Computed values

| Formula | Space group | Method | Remark | Result |
|---|---|---|---|---|
| orthorhombic Ba₂TeSe₃ | Immm, no. 71 | r²SCAN+rVV10 | has imaginary modes | min. phonon freq. (imag. as negative) -44 cm⁻¹; maximum phonon frequency 198 cm⁻¹ |
| orthorhombic V₂O₅ (vanadia) | Cmcm, no. 63 | r²SCAN+rVV10 | has imaginary modes | min. phonon freq. (imag. as negative) -37 cm⁻¹; maximum phonon frequency 1123 cm⁻¹; highest longitudinal-optic mode frequency at the Brillouin zone centre 1123 cm⁻¹ |